{"formula": "ordered GaSe0.75S0.25", "sg": "Cm", "case": "2D form, 2 layers", "xc": "HSE06@PBE", "remark": "doubtful", "ionization potential [eV]": 6.10}
{"formula": "Ag2SnS2Se(1 0 0) surface", "sg": "Cmc2_1", "case": "6.1 Å film", "xc": "LDA", "ionization potential [eV]": 5.94}
{"formula": "GeO (germanous oxide)", "case": "2D form", "xc": "HSE", "ionization potential [eV]": 6.25}
{"formula": "Si", "sg": "C2/m", "case": "(001) surface, 12.5 Å film, hydrogen-capped", "xc": "HISS", "ionization potential [eV]": 5.01}
{"formula": "SnS2 (stannic sulfide)", "sg": "I-42d", "case": "(1 1 0) surface plane, 10.1 Å film", "experiment": "SnS2 (P-3m1): ionisation energy 6.44 eV (single crystal, 300 K, slight surface contamination, possible band bending, XPS)", "xc": "r²SCAN", "ionization potential [eV]": 6.78}
{"formula": "Rb3LaCl6(0 1 0) surface", "sg": "C2/m", "case": "12.0 Å film", "xc": "AM05", "ionization potential [eV]": 6.63}
{"formula": "ordered Sc0.8Ga0.2N(0 0 1) surface", "sg": "Immm", "case": "7.8 Å film", "xc": "r²SCAN", "ionization potential [eV]": 3.26}
{"formula": "SrAuBi(1 1 0) surface", "sg": "F-43m", "case": "7.5 Å film", "xc": "LDA", "ionization potential [eV]": 3.93}
{"formula": "14H polytype of plumbous iodide", "case": "2D form, 4 layers", "xc": "LDA", "ionization potential [eV]": 6.36}
{"formula": "Zn2SnSiAs4", "sg": "I-42m", "case": "(100) surface, 8.5 Å film", "xc": "HISS", "ionization potential [eV]": 5.59}
{"formula": "Mg2MnGaN4", "sg": "Pmn21", "case": "(110) surface, 8.5 Å film", "xc": "WC", "ionization potential [eV]": 3.25}
{"formula": "Sr2ZnPBi(1 0 0) surface", "sg": "Cmc2_1", "case": "8.8 Å film", "xc": "r2SCAN+rVV10", "ionization potential [eV]": 3.56}
{"formula": "BaAl2Te4", "sg": "P4/nbm", "case": "(100) surface, 4.2 Å film", "xc": "BEEF-vdW", "ionization potential [eV]": 5.42}
{"formula": "ordered NaIn0.5Ga0.5Se2(1 0 0) surface", "sg": "I-4", "case": "10.1 Å film", "xc": "r²SCAN", "ionization potential [eV]": 5.60}
{"formula": "SrRhF6(11-20) surface", "sg": "R-3m", "case": "3.6 Å film", "xc": "HSE", "ionization potential [eV]": 8.93}
{"formula": "GaS (gallium monosulfide)", "sg": "C2/m", "case": "2D form, 1 layer", "experiment": "GaS (P63/mmc): ionisation energy 6.5 eV", "xc": "LDA", "ionization potential [eV]": 6.16}